compound, case, functional, Ga–O(ligand carboxyl) bond distance (mean) [Å], d_av(Ga–N_amine) [Å], total number of HBs donated to the outer solvating waters, number of H-bonds accepted from outer-shell waters
[Ga(C2H4NO2)3] in water, "octahedral, singlet, ligand bound by 3 amine N and 3 carboxyl O; ligand, in any protonation state: glycinate", B3LYP-D4/C-PCM with 12 explicit outer waters, 2.012, 2.065, 6, 7